Q: What does r2SCAN ΔSCF on r2SCAN+rVV10 geometries give for an S atom (in F4S, which has no bond to the surface; bonded to 4 F) of reacted SF6 (split into F4S (with no bond to the surface) and 2 × F (on Si)) on Si(100)-(2×1) with one OH and one H coadsorbed on each dimer in a non-alternating arrangement along the row (coverage 0.85 per nm²) (remark: not checked against measurements; other products may be lower)?
A: The ΔBE_initial(S 2p3/2) vs. S bonded to 6 F in SF6(g) is -3.68 eV.